First-principles data

According to GGA-PBEsol, GaB$_{2}$N$_{2}$P (space group #119) (remark: without LO-TO splitting) has a top optical phonon of 927 cm⁻¹.

At the r²SCAN level, Zr2RuC (space group P63/mmc) (remark: without LO-TO splitting) shows a top optical phonon of 511 cm⁻¹.